First-principles data

gaseous Te(CF3)Cl, name: chloro(trifluoromethyl)tellurium / binary-encounter-Bethe (BEB) theory on Hartree-Fock orbitals with an ωB97M-V threshold (remark: not checked against measurements) / total electron-impact ionization cross section at the peak 11.2 Å² / energy of the electron-impact ionisation cross-section maximum 83 eV
gaseous ZnCl(iPr-amd), name: chloro(N,N'-diisopropylacetamidinato)zinc / binary-encounter-Bethe (BEB) theory on Hartree-Fock orbitals with an ωB97M-V threshold (remark: not checked against measurements) / total electron-impact ionization cross section at the peak 29.0 Å² / energy of the electron-impact ionisation cross-section maximum 78 eV
gaseous Ru(allyl)Br(CO)3, name: (allyl)bromotricarbonylruthenium / binary-encounter-Bethe (BEB) theory on Hartree-Fock orbitals with an ωB97M-V threshold (remark: not checked against measurements; Hartree-Fock's electronic state may differ from DFT's) / total electron-impact ionization cross section at the peak 23.0 Å² / energy of the electron-impact ionisation cross-section maximum 80 eV
gaseous HCOF, name: formyl fluoride / binary-encounter-Bethe (BEB) theory on Hartree-Fock orbitals with an ωB97M-V threshold / total electron-impact ionization cross section at the peak 4.06 Å²
gaseous AlMe2(StBu), name: (tert-butanethiolato)dimethylaluminium / binary-encounter-Bethe (BEB) theory on Hartree-Fock orbitals with an ωB97M-V threshold (remark: not checked against measurements) / total electron-impact ionization cross section at the peak 23.2 Å² / energy of the electron-impact ionisation cross-section maximum 70 eV
gaseous InHCl, name: chlorohydridoindium / binary-encounter-Bethe (BEB) theory on Hartree-Fock orbitals with an ωB97M-V threshold (remark: not checked against measurements) / total electron-impact ionization cross section at the peak 7.85 Å² / energy of the electron-impact ionisation cross-section maximum 68 eV
gaseous GaCl3(NH3), name: amminetrichlorogallium / binary-encounter-Bethe (BEB) theory on Hartree-Fock orbitals with an ωB97M-V threshold (remark: not checked against measurements) / total electron-impact ionization cross section at the peak 14.6 Å² / energy of the electron-impact ionisation cross-section maximum 74 eV
gaseous OsI, name: osmium monoiodide / binary-encounter-Bethe (BEB) theory on Hartree-Fock orbitals with an ωB97M-V threshold (remark: not checked against measurements; its ionization threshold is unsure; Hartree-Fock's electronic state may differ from DFT's) / total electron-impact ionization cross section at the peak 11.9 Å² / energy of the electron-impact ionisation cross-section maximum 57 eV
gaseous GaCl2(OH2), name: aquadichlorogallium / binary-encounter-Bethe (BEB) theory on Hartree-Fock orbitals with an ωB97M-V threshold (remark: not checked against measurements) / total electron-impact ionization cross section at the peak 11.3 Å² / energy of the electron-impact ionisation cross-section maximum 74 eV
gaseous ClF3, name: chlorine trifluoride / binary-encounter-Bethe (BEB) theory on Hartree-Fock orbitals with an ωB97M-V threshold (remark: not checked against measurements) / total electron-impact ionization cross section at the peak 5.62 Å² / energy of the electron-impact ionisation cross-section maximum 116 eV
gaseous SiH3(vinyl), name: vinylsilane / binary-encounter-Bethe (BEB) theory on Hartree-Fock orbitals with an ωB97M-V threshold (remark: not checked against measurements) / total electron-impact ionization cross section at the peak 8.97 Å² / energy of the electron-impact ionisation cross-section maximum 68 eV
gaseous TeI4, name: tellurium tetraiodide / binary-encounter-Bethe (BEB) theory on Hartree-Fock orbitals with an ωB97M-V threshold (remark: not checked against measurements) / total electron-impact ionization cross section at the peak 25.5 Å² / energy of the electron-impact ionisation cross-section maximum 53 eV
gaseous Al(NEt2)3, name: tris(diethylamido)aluminium / binary-encounter-Bethe (BEB) theory on Hartree-Fock orbitals with an ωB97M-V threshold (remark: not checked against measurements) / total electron-impact ionization cross section at the peak 41.2 Å² / energy of the electron-impact ionisation cross-section maximum 76 eV
gaseous WF2Cl, name: chlorodifluorotungsten / binary-encounter-Bethe (BEB) theory on Hartree-Fock orbitals with an ωB97M-V threshold (remark: not checked against measurements; Hartree-Fock's electronic state may differ from DFT's) / total electron-impact ionization cross section at the peak 9.01 Å² / energy of the electron-impact ionisation cross-section maximum 88 eV
gaseous Cu(N2), name: (dinitrogen)copper / binary-encounter-Bethe (BEB) theory on Hartree-Fock orbitals with an ωB97M-V threshold (remark: not checked against measurements; Hartree-Fock's electronic state may differ from DFT's) / total electron-impact ionization cross section at the peak 6.26 Å² / energy of the electron-impact ionisation cross-section maximum 88 eV
gaseous CaH, name: calcium monohydride / binary-encounter-Bethe (BEB) theory on Hartree-Fock orbitals with an ωB97M-V threshold (remark: not checked against measurements) / total electron-impact ionization cross section at the peak 6.83 Å² / energy of the electron-impact ionisation cross-section maximum 30 eV
gaseous TiMe3, name: trimethyltitanium / binary-encounter-Bethe (BEB) theory on Hartree-Fock orbitals with an ωB97M-V threshold (remark: not checked against measurements; Hartree-Fock's electronic state may differ from DFT's) / total electron-impact ionization cross section at the peak 13.4 Å² / energy of the electron-impact ionisation cross-section maximum 71 eV
gaseous ZnEt(NHtBu), name: (tert-butylamido)(ethyl)zinc / binary-encounter-Bethe (BEB) theory on Hartree-Fock orbitals with an ωB97M-V threshold (remark: not checked against measurements) / total electron-impact ionization cross section at the peak 21.4 Å² / energy of the electron-impact ionisation cross-section maximum 77 eV
gaseous Ta(NtBu)(OH)2, name: (tert-butylimido)dihydroxotantalum / binary-encounter-Bethe (BEB) theory on Hartree-Fock orbitals with an ωB97M-V threshold (remark: not checked against measurements; Hartree-Fock's electronic state may differ from DFT's) / total electron-impact ionization cross section at the peak 20.6 Å² / energy of the electron-impact ionisation cross-section maximum 78 eV
gaseous GaMe(OiPr), name: isopropoxo(methyl)gallium / binary-encounter-Bethe (BEB) theory on Hartree-Fock orbitals with an ωB97M-V threshold (remark: not checked against measurements) / total electron-impact ionization cross section at the peak 15.4 Å² / energy of the electron-impact ionisation cross-section maximum 78 eV
gaseous AlOF, name: fluorooxoaluminium / binary-encounter-Bethe (BEB) theory on Hartree-Fock orbitals with an ωB97M-V threshold (remark: not checked against measurements) / total electron-impact ionization cross section at the peak 5.44 Å² / energy of the electron-impact ionisation cross-section maximum 86 eV
gaseous AlH2(iBu), name: dihydrido(isobutyl)aluminium / binary-encounter-Bethe (BEB) theory on Hartree-Fock orbitals with an ωB97M-V threshold (remark: not checked against measurements) / total electron-impact ionization cross section at the peak 14.7 Å² / energy of the electron-impact ionisation cross-section maximum 69 eV
gaseous NiI(NH2), name: amidoiodonickel / binary-encounter-Bethe (BEB) theory on Hartree-Fock orbitals with an ωB97M-V threshold (remark: not checked against measurements; Hartree-Fock's electronic state may differ from DFT's) / total electron-impact ionization cross section at the peak 10.9 Å² / energy of the electron-impact ionisation cross-section maximum 64 eV
gaseous TiH(NHMe)3, name: hydridotris(methylamido)titanium / binary-encounter-Bethe (BEB) theory on Hartree-Fock orbitals with an ωB97M-V threshold (remark: not checked against measurements; Hartree-Fock's electronic state may differ from DFT's) / total electron-impact ionization cross section at the peak 20.2 Å² / energy of the electron-impact ionisation cross-section maximum 75 eV